First-principles data

[HSE06 ΔSCF on r²SCAN+rVV10 geometries] H-terminated Ge(100)-(2×1) (one H per dimer atom), surface Ge atom (bonded to H and 2 Ge, and to O of the adsorbate; level with the adsorbate-free surface's top heavy atom) beside reacted MoO2Cl2 (inserted into a surface Ge-Ge bond), coverage = 0.78/nm2 (remark: its lab check passed, but had no case like this; a 3p hole stands in for the 3d one; other products may be lower): Ge 3d5/2 binding energy (referenced to the vacuum level of the adsorbate-free surface, calibrated to one measured line) = 34.73 eV, Ge 3d5/2 BE shift from the substrate signal = 1.02 eV
[HSE06 ΔSCF on r²SCAN+rVV10 geometries] bare Si0.5Ge0.5(100) in the p(2×2) buckled-dimer reconstruction, surface Ge atom (bonded to 3 Si, and to Sn of the adsorbate; 0.5 Å below the adsorbate-free surface's top heavy atom) beside reacted Sn(NMe2)4 (split into C6H18N3Sn (on Ge and Si) and C2H6N (on Si)), coverage = 0.82/nm2 (remark: its lab check passed, but had no case like this; one random arrangement of the alloy; a 3p hole stands in for the 3d one; other products may be lower): Ge 3d5/2 binding energy (referenced to the vacuum level of the adsorbate-free surface, calibrated to one measured line) = 34.41 eV, Ge 3d5/2 BE shift from the substrate signal = 0.47 eV